At the DFT-HSE06 level, Ag3AuHg2O8 [P-1] shows a volume of 13 Å³ per atom.

According to MACE-MPA-0 (machine-learned potential), FeCo2Ni2 [R3m] (-1.5% equibiaxial strain in (0001)) has a volume of 11 Å³ per atom.